Simulation summary

Compound	Method	Remark	V_th shift [V]	Change in thickness on adding the layer [Å]	Energy per cation relative to the crystalline oxide [eV]
a-SiO2/largely crystalline HfO2 with a dipole layer of mixed oxide, 75% Tb plus 25% Sc	r²SCAN	a learned potential made the glass	-0.254	2.485	-0.027
a-SiO2/largely crystalline HfO2 with a dipole layer of mixed oxide, 75% Li plus 25% Ta	r²SCAN	a learned potential made the glass	-0.899	1.556	-0.457